Simulation summary

Calculations on Pb2FeI6 [Fm-3m] with DFT-PBEsol (remark: doubtful) yield a mean density of states in a window of roughly ±0.2 eV centred on E_F of 0.295 states/eV per atom.